{"formula": "the aqueous cleavage of the Si-N bond of Si(OH)3-NH2 (a cluster model of silicon nitride) by H2SO4", "case": "3 further explicit waters, etchant at 1 mol/L, its parts already together, associative path", "xc": "LC-ωPBE-D3(BJ)/SMD//B3LYP-D4", "remark": "this method missed its lab check", "Gibbs free energy of association of the separated reactants into the reactant complex at 25 °C [kJ mol⁻¹]": -22.9}
{"formula": "hydroxylated rutile-phase SnO2(110) bearing 4.7 terminal and 4.7 bridging OH groups per nm²", "case": "reaction O-ZnEt* + H2O → O-Zn(OH)* + C2H6 (co-reactant's ligand exchange; following O-H* + ZnEt2 → O-ZnEt* + C2H6; the grafted Zn is bonded to one O and one OH of the surface), cell cross-section 1.29 nm² parallel to the surface", "xc": "rev-vdW-DF2//r2SCAN+rVV10", "remark": "not checked against measurements; other bonds change too; sensitive to the slab's thickness", "reaction energy from separated reactants to separated products [eV]": -0.76, "reaction energy from separated reactants to adsorbed products, before desorption [eV]": -1.09, "energy of desorption of the gaseous product [eV]": 0.34}
{"formula": "gaseous AlCl2", "case": "name: aluminium dichloride", "xc": "G0W0@ωB97X-D3(BJ)//ωB97X-D3(BJ)", "remark": "not checked against measurements", "electron binding energy of occupied level 7, numbered downward from the highest with degenerate levels taken together [eV]": 15.0, "electron binding energy of occupied level 8, numbered downward from the highest with degenerate levels taken together [eV]": 15.4, "electron binding energy of occupied level 9, numbered downward from the highest with degenerate levels taken together [eV]": 25.2}
{"formula": "wurtzite AlN", "sg": "P6_3mc, #186", "case": "pair made of Zn replacing Al and Zn replacing Al, q = -1, S = 1/2, approximate Cs symmetry", "xc": "DD-PBE0 on HSE06 geometries", "net spin magnetization summed over all Al sites [electrons]": 0.00, "net spin magnetization summed over all N sites [electrons]": 0.92, "net spin magnetization summed over all Zn sites [electrons]": 0.07}